First-principles data

gaseous Ir(NH3), name: ammineiridium by binary-encounter-Bethe (BEB) theory on G0W0 levels//ωB97X-D3(BJ) (remark: not checked against measurements) => total electron ionization cross section at 8 eV 1.01 Å², total electron ionization cross section at 10 eV 3.08 Å², total electron ionization cross section at 12 eV 4.85 Å², total electron ionization cross section at 15 eV 6.94 Å², total electron ionization cross section at 20 eV 9.53 Å², total electron ionization cross section at 30 eV 12.5 Å²
gaseous PhNMe2, name: N,N-dimethylaniline by binary-encounter-Bethe (BEB) theory on G0W0 levels//ωB97X-D3(BJ) (remark: not checked against measurements) => total electron ionization cross section at 8 eV 0.134 Å², total electron ionization cross section at 10 eV 0.802 Å², total electron ionization cross section at 12 eV 1.82 Å², total electron ionization cross section at 15 eV 4.08 Å², total electron ionization cross section at 20 eV 8.91 Å², total electron ionization cross section at 30 eV 16.1 Å²